Sc2CO in R-3m, rhombohedral, (10-10)-oriented surface, t_film = 3.7 Å | r2SCAN | surface energy 2.36 J/m²
Sc4AlGaN6 in C2/m | PBEsol | heat of formation -1.56 eV per atom